Computed values

Task: estimate the PBEsol result for randomly placed Si vacancies in CoSi2 [Fm-3m] (12.1 per 100 lattice sites, or 18% of the Si sites, begun with parallel moments) (remark: the lattice partly rebuilt itself on relaxing; a cell changed shape, which a film might not allow; not fully relaxed).
Answer: RMS atomic displacement from lattice sites 0.59 angstrom and maximum principal strain across cells, referenced to the volume-matched perfect crystal, with an uncertainty of up to 2 percentage points 9.5 %